{"compound": "H solute occupying an interstitial site at a Σ75 (3 4̄ 0)/(2 1̄1 10) asymmetric boundary in bcc Mo, θ = 52.2°", "system": "number 24 of 210 candidate sites, most stable first, ranked by a machine-learned force field, solute areal density 0.67 nm⁻²", "method": "LAK + Landauer transport", "remark": "the same calculation in r2SCAN missed its lab check on pure metals' clean boundaries", "added area-specific resistance vs. the undoped boundary [fΩ m²]": 0.023, "area-normalized resistance [fΩ m²]": 1.02, "average probability that an electron coming from the (3 4̄ 0) grain is reflected [%]": 54.1, "average probability that an electron coming from the (2 1̄1 10) grain is reflected [%]": 53.4, "area-normalised Landauer conductance, G/A [×10¹⁵ S/m²]": 0.5257}